compound  space group  case  theory  result
rock-salt barium monotelluride  Fm-3m  neutral v$_{\mathrm{Ba}}$ center, 32-atom supercell  HSE  calculated largest eigenvalue gap in the neighborhood of the Fermi level 2.154 eV; calculated HOMO-LUMO energy gap ΔE$_{HL}$ 0.000 eV; net spin magnetic moment per cell 2 μ_B; maximum local spin moment 0.118 μ_B
orthorhombic Al$_3$NP$_2$  C222  O$_{\mathrm{N}}$ center, 1 out of 4  GGA-PBE  calculated HOMO-LUMO energy gap ΔE$_{HL}$ 0.000 eV